First-principles data

LDA predicts that a 2D sheet of Bi3SbTe6 [Cm] (1L) has an EA of 4.54 eV. rev-vdW-DF2 gives a (100)-oriented alpha-LiSiNO surface (thickness t = 5.2 Å) a computed VBM–CBM gap of 3.39 eV.